Computed values

We ran r2SCAN on the (11-20) surface of HfZrCTe in P-3m1 (8.7 Å film) and found that its average DOS within approximately ±0.2 eV of the Fermi level is 0.571 states/eV per atom. When the IrCs₂ClBr₅(100) surface in I4mm (11.0 Å slab) is calculated with LDA, the average DOS within approximately ±0.2 eV of the Fermi level is 0.946 states/eV per atom, the spin polarization around the Fermi energy is -58.35 % and the max. atomic spin moment ms is 0.569 μ_B. We ran r2SCAN+SOC on the (100) surface of V3Mo4 in I4/mmm (7.6 Å film) and found that its average DOS within approximately ±0.2 eV of the Fermi level is 0.904 states/eV per atom. We ran HSE06 on the (100) surface of Sn2Si3C2Ge3 in I-4m2 (3.7 Å film) (remark: doubtful) and found that its average DOS within approximately ±0.2 eV of the Fermi level is 0.214 states/eV per atom. We ran r2SCAN+SOC on W₂VGe₃Si₃ in I4mm and found that its average DOS within approximately ±0.2 eV of the Fermi level is 0.287 states/eV per atom. We ran HSE06 on a (100) film of LaCoNiP2 (about 8 Å thick, with Sc for the outermost La) and found that its average DOS within approximately ±0.2 eV of the Fermi level is 0.312 states/eV per atom. When the NiNb₂(101) surface in I4/mcm (11.4 Å slab) is calculated with r2SCAN, the average DOS within approximately ±0.2 eV of the Fermi level is 1.077 states/eV per atom. We ran r2SCAN on the (10-10) surface of Sc3Pt3CuGe2 in P-62m (22.7 Å film) and found that its average DOS within approximately ±0.2 eV of the Fermi level is 0.525 states/eV per atom.